Relaxed structures from a DFT study of these cases:
- C on O's site with added H near the interface of amorphous Al2O3 on β-Ga2O3(-201)
- C on O's site near the interface of amorphous Al2O3 on β-Ga2O3(-201)

They can include metastable forms and reference structures, such as a clean host or a free molecule. Learned potentials proposed many of the starting structures, and made any amorphous part.

A periodic cell (Al48CGa60HO161, charge +7), relaxed in r2SCAN:
271
Lattice="10.5862 0 0 0.3246 10.5813 0 0 0 25.3893" pbc="T T T"
Al 0.506 9.912 0.019
Ga 5.989 8.647 0.149
Ga 3.72 6.615 0.196
Ga 9.934 2.234 0.327
Ga 7.879 0.112 0.431
Ga 1.752 4.192 0.449
O 3.437 4.818 0.823
O 5.489 6.901 0.781
O 7.65 9.033 1.025
O 1.041 2.628 1.079
O 6.264 3.973 1.147
O 0.457 5.468 1.072
O 4.811 9.928 1.09
O 9.64 0.442 1.171
O 3.939 1.884 1.234
O 8.436 6.076 1.153
O 6.704 1.395 1.271
O 2.651 7.656 1.257
O 10.527 8.461 1.299
O 1.899 10.398 1.294
O 8.881 3.336 1.427
Ga 6.526 5.828 1.983
Ga 4.389 3.727 2.09
Ga 3.245 9.238 2.143
Ga 2.134 1.565 2.219
Ga 1.088 7.134 2.212
Ga 8.753 7.984 2.175
Ga 5.124 0.767 2.412
Ga 7.324 2.859 2.476
Ga 9.44 4.911 2.474
Ga 10.892 10.075 2.617
O 5.003 5.274 3.12
O 7.183 7.303 3.121
O 2.825 3.168 3.169
O 9.953 6.678 3.245
O 3.381 0.349 3.286
O 5.566 2.487 3.353
O 7.727 4.581 3.366
O 2.119 6.006 3.431
O 4.318 8.155 3.396
O 1.546 8.787 3.371
O 0.703 1.028 3.483
O 9.306 9.42 3.459
O 6.485 10.226 3.535
O 8.366 1.755 3.645
O 10.58 3.917 3.58
Ga 3.833 6.459 3.924
Ga 6.035 8.476 3.915
Ga 7.837 0.079 4.125
Ga 10.085 2.235 4.078
Ga 1.723 4.327 4.055
Ga 3.246 0.486 5.123
Ga 9.839 6.821 5.101
Ga 5.432 2.608 5.197
Ga 7.637 4.7 5.196
Ga 1.456 8.899 5.193
O 4.936 0.934 5.789
O 9.316 5.179 5.775
O 0.907 7.253 5.772
O 5.902 8.59 5.827
O 3.118 9.408 5.76
O 9.978 2.373 5.947
O 7.105 3.045 5.857
O 1.557 4.466 5.936
O 6.473 5.88 5.936
O 3.712 6.573 5.864
O 8.662 7.999 5.89
O 10.871 10.121 5.926
O 7.657 0.271 6.019
O 2.156 1.683 5.977
O 4.286 3.801 5.957
Ga 6.25 10.228 6.744
Ga 0.601 1.087 6.926
Ga 8.316 2.027 6.876
Ga 4.908 5.344 6.905
Ga 1.967 6.2 6.948
Ga 7.147 7.374 6.889
Ga 4.125 8.274 6.893
Ga 9.316 9.52 6.867
Ga 2.729 3.235 6.96
Ga 10.396 4.123 6.967
O 9.394 0.699 7.866
O 5.343 7.084 7.942
O 7.515 9.16 7.89
O 0.975 2.864 7.987
O 3.17 4.997 7.998
O 2.608 7.761 8.023
O 4.797 9.828 7.967
O 8.846 3.492 8.055
O 0.447 5.607 8.054
O 1.597 0.063 8.239
O 3.789 2.197 8.245
O 10.287 8.473 8.179
O 5.941 4.367 8.279
O 8.131 6.389 8.268
O 6.715 1.728 8.518
Ga 3.327 0.49 8.702
Ga 1.377 8.952 8.704
Ga 7.681 4.689 8.818
Ga 9.855 6.789 8.792
Ga 5.223 2.912 9.054
C 7.145 1.011 9.5
Ga 9.168 0.74 9.699
H 3.639 8.689 9.738
Ga 7.58 9.078 9.71
Ga 0.721 3.041 9.821
Ga 2.919 5.143 9.841
Ga 5.26 7.058 9.77
O 6.327 0.215 10.062
O 0.149 1.36 10.372
O 2.455 3.445 10.398
O 9.168 9.634 10.362
O 4.636 5.506 10.467
O 6.849 7.629 10.454
O 4.058 8.36 10.547
O 3.212 0.548 10.602
O 1.323 9.08 10.593
O 10.169 4.231 10.668
O 7.462 4.761 10.72
O 1.808 6.348 10.658
O 9.658 6.958 10.673
O 5.332 2.749 10.898
Ga 1.259 0.266 11.525
Ga 3.454 2.459 11.729
Ga 0.274 5.755 11.66
Ga 2.345 7.83 11.737
Ga 10.094 8.678 11.695
Ga 5.657 4.562 11.826
Ga 7.882 6.666 11.765
Ga 8.687 3.896 11.917
Ga 4.427 10.077 11.922
O 1.882 1.774 12.536
O 7.491 0.448 12.591
Ga 6.22 1.78 12.633
O 10.688 10.257 12.6
O 9.653 2.545 12.733
O 6.298 6.123 12.712
O 8.5 8.21 12.685
O 5.675 8.937 12.682
O 2.771 9.567 12.671
O 4.087 3.96 12.756
O 1.272 4.678 12.846
O 9.113 5.523 12.82
O 0.67 7.544 12.807
O 4.527 1.121 12.856
O 3.453 6.86 12.932
O 7.004 3.423 12.954
Ga 9.187 0.863 13.274
Ga 0.775 2.988 13.348
Ga 7.332 9.39 13.401
Ga 2.917 5.178 13.51
Ga 5.129 7.326 13.489
Al 2.648 9.75 14.45
Al 0.506 7.706 14.648
O 6.247 1.707 14.729
Al 9.138 5.646 14.651
O 4.329 10.001 14.862
Al 7.003 3.369 14.972
O 8.686 4.008 15.038
O 1.192 0.301 15.141
O 8.955 0.937 15.072
Al 4.607 1.062 15.096
O 0.186 6.051 15.14
O 0.71 2.954 15.157
O 2.069 8.292 15.224
O 7.151 9.574 15.219
O 5.659 4.52 15.315
O 2.86 5.091 15.302
O 7.941 6.755 15.348
O 5.283 7.396 15.327
O 9.885 8.806 15.392
O 3.437 2.307 15.52
Al 7.293 0.715 16.002
Al 6.37 6.098 15.956
Al 1.718 1.752 16.091
Al 10.442 10.423 16.101
Al 9.708 2.943 16.159
Al 4.01 3.933 16.173
Al 5.405 9.059 16.193
Al 8.382 8.326 16.436
Al 1.389 5.266 16.494
O 7.659 2.529 16.644
O 5.274 0.394 16.763
O 10.515 1.498 17.021
Al 2.21 8.442 17.054
O 10.543 4.25 17.19
O 8.582 10.352 17.222
O 3.842 9.132 17.304
O 1.435 6.874 17.371
O 6.684 8.276 17.371
O 2.677 4.295 17.494
O 6.874 5.337 17.453
O 0.853 9.575 17.482
O 2.332 1.09 17.667
O 5.089 3.48 17.726
O 9.243 7.246 17.724
Al 3.856 0.234 17.947
Al 6.933 3.448 18.07
Al 0.65 0.569 18.422
Al 8.212 5.942 18.401
Al 0.272 7.399 18.701
Al 3.833 4.14 18.779
Al 7.93 0.491 18.871
Al 10.255 4.099 18.923
O 8.485 4.208 18.892
O 6.768 1.867 19.103
Al 6.666 8.305 19.165
O 9.541 0.839 19.493
O 4.415 0.451 19.629
O 10.655 5.756 19.574
O 2.122 7.898 19.624
O 4.237 5.579 19.679
O 4.959 8.361 19.72
O 0.556 2.873 19.829
O 7.513 6.82 19.77
O 7.703 9.628 19.775
O 1.212 0.091 20.013
O 3.552 2.931 20.032
O 10.313 8.56 19.978
Al 3.646 7.187 20.107
Al 5.289 2.049 20.226
Al 2.002 3.074 20.827
Al 4.449 9.728 20.799
O 5.883 3.708 20.917
Al 1.299 9.013 20.902
Al 10.603 1.284 20.959
Al 9.068 9.42 21.034
Al 5.067 5.291 21.332
Al 0.359 5.8 21.321
Al 8.003 6.431 21.438
O 1.703 4.653 21.672
O 4.125 6.86 21.803
O 2.957 9.41 21.781
O 5.468 1.457 21.93
O 9.273 5.197 21.851
O 10.571 10.233 21.882
O 1.578 1.812 21.952
O 0.932 7.326 22.004
O 8.673 7.956 22.024
O 6.429 6.207 22.127
O 5.595 9.3 22.072
O 9.5 2.172 22.191
O 8.182 10.56 22.272
Al 6.194 0.053 22.737
Al 5.651 3.102 22.732
O 4.333 4.354 22.727
Al 5.498 7.634 22.836
Al 8.925 3.705 22.897
Al 9.276 0.626 23.241
Al 2.7 4.73 23.169
O 7.227 3.647 23.476
Al 3.139 9.384 23.578
Al 1.781 1.692 23.692
Al 1.033 7.334 23.752
Al 8.673 8.198 23.796
O 6.938 7.951 24.012
O 3.092 0.506 24.097
O 2.109 3.377 24.145
O 2.262 6.107 24.207
O 4.313 8.145 24.202
O 0.263 1 24.333
O 9.927 6.969 24.266
O 1.553 8.93 24.251
O 5.311 2.36 24.389
O 9.794 4.059 24.415
O 9.438 9.692 24.394
O 6.254 10.493 24.493
O 8.296 1.633 24.665
Al 6.865 2.833 25.146
Al 4.511 0.92 25.155
Al 9.641 5.575 25.307

A periodic cell (Al48CGa60HO161, charge +5), relaxed in HSE06:
271
Lattice="10.5862 0 0 0.3246 10.5813 0 0 0 25.3893" pbc="T T T"
Ga 5.996 8.652 0.114
Ga 3.717 6.62 0.188
Ga 9.925 2.231 0.312
Ga 7.863 0.111 0.394
Ga 1.747 4.195 0.423
O 3.421 4.824 0.827
O 5.476 6.911 0.78
O 7.643 9.044 1.028
O 1.037 2.632 1.067
O 6.265 3.973 1.146
O 0.447 5.465 1.066
O 8.438 6.07 1.146
O 4.811 9.916 1.105
O 9.631 0.437 1.155
O 3.94 1.881 1.229
O 6.7 1.388 1.274
O 2.652 7.644 1.268
O 10.517 8.457 1.303
O 1.89 10.394 1.293
O 8.889 3.324 1.438
Ga 6.503 5.835 1.954
Ga 4.384 3.724 2.063
Ga 8.745 7.985 2.147
Ga 3.249 9.236 2.106
Ga 2.13 1.56 2.191
Ga 1.08 7.135 2.191
Ga 5.118 0.757 2.38
Ga 7.318 2.858 2.447
Ga 9.431 4.904 2.45
Ga 10.886 10.067 2.587
O 5 5.263 3.116
O 7.182 7.295 3.111
O 2.821 3.161 3.166
O 9.945 6.671 3.238
O 3.37 0.351 3.278
O 5.564 2.478 3.345
O 7.732 4.569 3.364
O 2.104 6.008 3.44
O 4.305 8.157 3.406
O 1.53 8.785 3.366
O 0.687 1.026 3.467
O 9.299 9.421 3.454
O 6.467 10.229 3.548
O 10.569 3.924 3.586
O 8.348 1.762 3.655
Ga 3.827 6.452 3.884
Ga 6.03 8.471 3.877
Ga 10.074 2.236 4.041
Ga 1.717 4.322 4.03
Ga 7.827 0.078 4.095
Ga 3.242 0.482 5.101
Ga 9.838 6.813 5.081
Ga 5.428 2.603 5.174
Ga 7.635 4.693 5.178
Ga 1.452 8.893 5.174
O 4.924 0.937 5.788
O 9.307 5.181 5.777
O 0.896 7.256 5.775
O 5.902 8.578 5.812
O 3.105 9.41 5.76
O 9.979 2.367 5.928
O 7.093 3.046 5.86
O 1.556 4.461 5.928
O 6.481 5.868 5.947
O 3.709 6.566 5.856
O 8.67 7.983 5.902
O 10.871 10.105 5.933
O 7.652 0.264 6.006
O 2.157 1.668 5.984
O 4.292 3.786 5.973
Ga 6.243 10.215 6.708
Ga 8.32 2.026 6.844
Ga 0.593 1.08 6.903
Ga 2.721 3.23 6.946
Ga 4.903 5.345 6.888
Ga 1.965 6.196 6.93
Ga 7.144 7.37 6.879
Ga 4.119 8.268 6.872
Ga 9.31 9.514 6.853
Ga 10.393 4.123 6.951
O 9.382 0.7 7.849
O 5.338 7.092 7.934
O 7.508 9.159 7.88
O 4.789 9.831 7.944
O 0.962 2.868 7.98
O 8.837 3.494 8.037
O 3.159 5 7.995
O 0.438 5.611 8.047
O 2.601 7.759 8.013
O 1.577 0.056 8.227
O 3.769 2.195 8.243
O 10.278 8.475 8.189
O 5.929 4.386 8.278
O 8.124 6.386 8.276
O 6.715 1.763 8.555
Ga 3.309 0.483 8.675
Ga 1.373 8.945 8.699
Ga 7.672 4.683 8.807
Ga 9.847 6.788 8.787
Ga 5.203 2.925 9.031
C 7.146 1.02 9.503
Ga 9.169 0.729 9.677
Ga 7.576 9.088 9.697
Ga 0.712 3.046 9.813
Ga 2.911 5.157 9.834
Ga 5.256 7.073 9.758
H 3.638 8.717 9.762
O 6.336 0.221 10.059
O 0.135 1.366 10.359
O 2.438 3.463 10.39
O 6.845 7.64 10.443
O 9.161 9.634 10.359
O 4.618 5.537 10.462
O 3.163 0.503 10.568
O 4.062 8.366 10.553
O 1.321 9.073 10.593
O 10.165 4.226 10.684
O 7.464 4.755 10.718
O 1.804 6.351 10.679
O 9.655 6.957 10.677
O 5.287 2.815 10.861
Ga 1.266 0.271 11.5
Ga 3.464 2.479 11.711
Ga 0.266 5.752 11.662
Ga 10.084 8.682 11.701
Ga 5.639 4.56 11.803
Ga 7.87 6.673 11.762
Ga 2.329 7.837 11.763
Ga 8.672 3.901 11.934
Ga 4.417 10.075 11.907
O 1.877 1.792 12.499
O 7.483 0.447 12.639
O 10.683 10.273 12.571
O 4.524 1.131 12.737
Ga 6.211 1.767 12.744
O 9.644 2.547 12.738
O 6.281 6.126 12.689
O 8.479 8.221 12.676
O 5.66 8.94 12.705
O 2.772 9.569 12.687
O 4.074 3.978 12.753
O 9.098 5.53 12.827
O 0.659 7.562 12.824
O 1.26 4.682 12.855
O 3.443 6.863 12.948
O 6.99 3.416 12.969
Ga 9.192 0.862 13.28
Ga 0.774 2.984 13.34
Ga 7.315 9.386 13.428
Ga 2.904 5.18 13.52
Ga 5.123 7.321 13.496
Al 2.657 9.771 14.471
Al 9.135 5.666 14.662
Al 0.511 7.724 14.68
O 6.202 1.722 14.769
O 4.331 10.06 14.887
Al 6.995 3.395 15.022
O 1.183 0.324 15.118
O 8.953 0.936 15.072
O 0.707 2.956 15.145
O 8.684 4.027 15.055
O 10.768 6.066 15.141
O 7.135 9.603 15.239
Al 4.599 1.083 15.288
O 5.658 4.558 15.326
O 2.849 5.107 15.309
O 7.939 6.779 15.347
O 5.289 7.419 15.329
O 2.071 8.319 15.25
O 9.878 8.823 15.397
O 3.429 2.348 15.548
Al 7.328 0.722 16.014
Al 6.379 6.133 15.983
Al 1.7 1.754 16.104
Al 10.455 10.435 16.112
Al 9.73 2.969 16.166
Al 4.003 3.972 16.205
Al 5.398 9.071 16.23
Al 1.398 5.291 16.522
Al 8.388 8.349 16.474
O 7.646 2.536 16.638
O 5.254 0.386 16.844
O 10.518 1.514 17.011
Al 2.197 8.459 17.111
O 10.566 4.257 17.193
O 8.582 10.352 17.231
O 3.838 9.13 17.317
O 1.4 6.896 17.372
O 6.68 8.27 17.382
O 2.7 4.353 17.512
O 6.891 5.344 17.451
O 0.85 9.606 17.467
O 2.33 1.089 17.642
O 5.092 3.515 17.723
O 9.235 7.249 17.724
Al 3.812 0.217 18.02
Al 6.931 3.444 18.097
Al 8.22 5.945 18.412
Al 0.618 0.569 18.462
Al 0.253 7.409 18.732
Al 3.848 4.163 18.804
Al 7.94 0.502 18.903
Al 10.262 4.1 18.931
O 8.496 4.206 18.868
O 6.764 1.872 19.096
Al 6.669 8.307 19.191
O 9.547 0.856 19.466
O 10.641 5.758 19.572
O 2.148 7.935 19.579
O 4.423 0.46 19.661
O 4.234 5.608 19.686
O 4.963 8.38 19.735
O 0.569 2.889 19.82
O 7.518 6.816 19.77
O 7.714 9.624 19.774
O 1.293 0.144 19.991
O 3.55 2.935 20.017
O 10.325 8.578 19.96
Al 3.645 7.212 20.147
Al 5.301 2.063 20.245
Al 2.007 3.06 20.827
Al 1.311 9.107 20.823
Al 4.444 9.744 20.828
Al 0.049 1.261 20.947
O 5.882 3.717 20.905
Al 9.094 9.387 21.037
Al 5.064 5.293 21.338
Al 0.35 5.79 21.324
Al 8.003 6.413 21.445
O 1.702 4.647 21.657
O 9.271 5.171 21.837
O 4.123 6.858 21.821
O 2.958 9.399 21.784
O 5.489 1.459 21.933
O 10.584 10.231 21.862
O 1.593 1.822 21.961
O 0.94 7.294 21.994
O 8.689 7.922 22.015
O 6.427 6.204 22.107
O 5.59 9.308 22.09
O 9.505 2.157 22.18
O 8.186 10.51 22.28
Al 6.209 0.052 22.749
Al 5.654 3.112 22.728
O 4.323 4.357 22.714
Al 5.51 7.628 22.835
Al 8.928 3.676 22.888
Al 9.278 0.621 23.205
Al 2.697 4.737 23.152
O 7.232 3.667 23.465
Al 3.142 9.383 23.571
Al 1.779 1.699 23.684
Al 1.031 7.335 23.727
Al 8.66 8.202 23.769
O 6.942 7.927 24.008
O 3.092 0.509 24.098
O 2.105 3.388 24.136
O 2.256 6.104 24.208
O 4.311 8.145 24.203
O 0.264 0.998 24.329
O 9.927 6.976 24.261
O 1.556 8.924 24.251
O 5.31 2.393 24.378
O 9.787 4.059 24.412
O 9.443 9.688 24.385
O 6.253 10.482 24.504
O 8.289 1.637 24.657
Al 4.534 0.956 25.116
Al 6.856 2.849 25.105
Al 9.638 5.58 25.287
Al 0.494 9.917 25.384

A periodic cell (Al48CGa60HO161, charge +5), relaxed in HSE06:
271
Lattice="10.5862 0 0 0.3246 10.5813 0 0 0 25.3893" pbc="T T T"
Ga 5.993 8.649 0.117
Ga 3.716 6.62 0.183
Ga 9.922 2.233 0.314
Ga 7.861 0.107 0.394
Ga 1.741 4.199 0.418
O 3.416 4.823 0.829
O 5.474 6.908 0.788
O 7.637 9.044 1.042
O 1.033 2.636 1.07
O 6.262 3.965 1.144
O 0.44 5.466 1.068
O 8.429 6.069 1.147
O 4.811 9.907 1.12
O 9.63 0.435 1.161
O 3.938 1.877 1.23
O 6.698 1.373 1.289
O 2.654 7.639 1.275
O 10.52 8.455 1.306
O 1.89 10.395 1.297
O 8.882 3.326 1.438
Ga 6.503 5.826 1.95
Ga 4.379 3.714 2.053
Ga 8.745 7.976 2.143
Ga 3.245 9.233 2.11
Ga 2.126 1.561 2.19
Ga 1.075 7.13 2.187
Ga 5.118 0.748 2.381
Ga 7.311 2.854 2.447
Ga 9.42 4.902 2.454
Ga 10.893 10.064 2.588
O 5.003 5.247 3.108
O 7.18 7.288 3.121
O 2.818 3.157 3.167
O 9.932 6.67 3.238
O 3.37 0.349 3.286
O 5.558 2.464 3.349
O 7.718 4.568 3.369
O 2.096 6.001 3.427
O 4.298 8.151 3.418
O 1.541 8.788 3.373
O 0.685 1.027 3.47
O 9.308 9.406 3.452
O 8.347 1.76 3.647
O 10.559 3.923 3.585
O 6.463 10.226 3.575
Ga 3.823 6.434 3.851
Ga 6.025 8.462 3.871
Ga 10.068 2.236 4.043
Ga 1.707 4.319 4.022
Ga 7.843 0.072 4.067
Ga 3.225 0.486 5.102
Ga 9.802 6.824 5.08
Ga 5.414 2.599 5.172
Ga 7.605 4.705 5.185
Ga 1.449 8.891 5.182
O 4.909 0.93 5.816
O 9.281 5.187 5.774
O 3.705 6.526 5.82
O 0.872 7.25 5.75
O 5.86 8.59 5.826
O 3.109 9.415 5.787
O 9.958 2.374 5.93
O 7.077 3.045 5.855
O 1.531 4.459 5.918
O 8.639 7.993 5.922
O 10.863 10.112 5.914
O 7.678 0.262 5.981
O 2.139 1.667 5.984
O 4.274 3.78 5.955
O 6.456 5.883 5.972
Ga 6.311 10.23 6.619
Ga 4.082 8.166 6.793
Ga 0.564 1.087 6.896
Ga 8.301 2.04 6.86
Ga 2.696 3.244 6.934
Ga 4.882 5.324 6.901
Ga 1.919 6.181 6.923
Ga 7.12 7.372 6.928
Ga 9.335 9.506 6.863
Ga 10.362 4.121 6.955
O 9.361 0.7 7.846
O 2.57 7.73 7.936
O 7.457 9.18 7.894
O 0.943 2.865 7.984
O 8.811 3.505 8.043
O 3.15 4.999 7.975
O 0.415 5.6 8.037
O 5.303 7.177 7.975
O 4.758 9.957 8.005
O 1.533 0.035 8.201
O 3.757 2.218 8.212
O 10.298 8.471 8.19
O 5.925 4.383 8.256
O 8.123 6.398 8.283
O 6.692 1.725 8.525
Ga 1.418 8.908 8.741
Ga 3.148 0.607 8.761
Ga 7.652 4.705 8.831
Ga 9.851 6.789 8.801
H 5.122 9.533 8.786
Ga 5.2 2.926 9.016
C 7.133 1.002 9.489
Ga 9.169 0.75 9.684
Ga 7.636 9.053 9.719
Ga 0.696 3.077 9.83
Ga 2.914 5.158 9.829
Ga 5.129 7.21 9.846
O 6.337 0.187 10.043
O 0.13 1.39 10.367
O 2.433 3.47 10.378
O 4.611 5.573 10.44
O 6.832 7.639 10.435
O 9.19 9.652 10.361
O 3.097 0.619 10.595
O 1.81 6.38 10.634
O 4.054 8.507 10.606
O 1.294 9.096 10.602
O 10.162 4.268 10.69
O 7.454 4.75 10.723
O 9.645 6.974 10.672
O 5.28 2.839 10.828
Ga 1.267 0.297 11.548
Ga 3.464 2.452 11.704
Ga 0.285 5.808 11.68
Ga 2.446 7.883 11.654
Ga 10.122 8.694 11.709
Ga 5.626 4.57 11.78
Ga 7.856 6.693 11.776
Ga 4.425 9.997 11.828
Ga 8.672 3.922 11.944
O 1.872 1.824 12.536
O 10.684 10.29 12.594
O 7.498 0.451 12.65
O 4.547 1.081 12.653
O 9.649 2.572 12.744
O 4.073 3.973 12.737
O 6.275 6.121 12.69
O 8.495 8.237 12.667
O 2.768 9.611 12.683
Ga 6.206 1.749 12.768
O 1.267 4.708 12.849
O 9.089 5.549 12.833
O 0.676 7.558 12.8
O 5.685 8.944 12.767
O 3.446 6.875 12.942
O 6.986 3.403 12.976
Ga 9.195 0.888 13.286
Ga 0.775 3.022 13.354
Ga 7.336 9.389 13.449
Ga 2.917 5.194 13.507
Ga 5.124 7.329 13.502
Al 2.668 9.791 14.457
Al 0.52 7.733 14.645
Al 9.134 5.678 14.666
O 6.19 1.718 14.783
O 4.333 10.075 14.914
Al 6.993 3.401 15.009
O 1.19 0.332 15.129
O 8.964 0.956 15.081
O 8.682 4.038 15.059
O 10.77 6.08 15.138
O 0.708 2.972 15.159
O 2.074 8.333 15.232
Al 4.601 1.084 15.342
O 5.659 4.562 15.328
O 2.85 5.109 15.3
O 7.938 6.791 15.35
O 5.284 7.419 15.343
O 7.155 9.61 15.263
O 9.887 8.831 15.388
O 3.431 2.354 15.562
Al 7.345 0.728 16.019
Al 6.38 6.138 15.985
Al 1.702 1.764 16.112
Al 10.47 10.44 16.106
Al 9.727 2.974 16.169
Al 4.004 3.984 16.201
Al 5.396 9.07 16.241
Al 1.397 5.3 16.513
Al 8.392 8.361 16.472
O 7.647 2.542 16.638
O 5.253 0.381 16.88
O 10.522 1.521 17.02
Al 2.195 8.464 17.076
O 10.562 4.269 17.195
O 8.591 10.36 17.241
O 3.832 9.123 17.33
O 1.411 6.903 17.372
O 6.681 8.274 17.391
O 2.7 4.363 17.51
O 6.895 5.348 17.453
O 0.853 9.604 17.468
O 2.331 1.09 17.652
O 5.094 3.523 17.725
O 9.242 7.259 17.724
Al 3.803 0.207 18.037
Al 6.933 3.453 18.093
Al 8.226 5.954 18.408
Al 0.619 0.567 18.463
Al 0.264 7.419 18.73
Al 3.848 4.168 18.802
Al 7.938 0.508 18.906
Al 10.263 4.107 18.93
O 8.496 4.213 18.873
O 6.764 1.879 19.101
Al 6.669 8.311 19.194
O 9.545 0.855 19.477
O 10.642 5.764 19.572
O 2.138 7.922 19.609
O 4.417 0.46 19.676
O 4.237 5.608 19.694
O 4.963 8.38 19.747
O 0.566 2.893 19.824
O 7.52 6.821 19.77
O 7.709 9.631 19.782
O 1.292 0.143 19.995
O 3.551 2.941 20.019
O 10.323 8.581 19.964
Al 5.3 2.065 20.246
Al 3.644 7.21 20.153
Al 2.006 3.063 20.825
Al 1.308 9.105 20.829
Al 4.441 9.743 20.838
Al 0.049 1.263 20.947
O 5.883 3.717 20.916
Al 9.093 9.391 21.035
Al 5.065 5.293 21.341
Al 0.352 5.795 21.322
Al 8.004 6.415 21.441
O 1.703 4.651 21.659
O 9.273 5.176 21.84
O 4.122 6.857 21.831
O 2.954 9.401 21.794
O 5.489 1.461 21.939
O 10.582 10.233 21.87
O 1.593 1.826 21.961
O 0.932 7.295 22.006
O 8.686 7.925 22.015
O 6.429 6.206 22.109
O 5.584 9.309 22.103
O 9.505 2.159 22.186
O 8.184 10.509 22.29
Al 5.655 3.115 22.728
O 4.326 4.361 22.724
Al 6.207 0.054 22.754
Al 5.51 7.626 22.838
Al 8.93 3.68 22.885
Al 9.278 0.621 23.205
Al 2.696 4.739 23.151
O 7.235 3.67 23.466
Al 3.14 9.382 23.577
Al 1.778 1.7 23.682
Al 1.026 7.334 23.735
Al 8.657 8.204 23.765
O 6.941 7.926 24.016
O 3.09 0.51 24.105
O 2.104 3.388 24.137
O 2.251 6.101 24.215
O 4.309 8.142 24.213
O 0.263 0.998 24.334
O 9.92 6.979 24.269
O 1.556 8.922 24.261
O 5.314 2.395 24.381
O 9.786 4.059 24.415
O 9.438 9.688 24.392
O 6.251 10.481 24.512
O 8.286 1.638 24.666
Al 4.534 0.961 25.115
Al 6.862 2.854 25.1
Al 9.631 5.579 25.288
Al 0.492 9.92 25.385
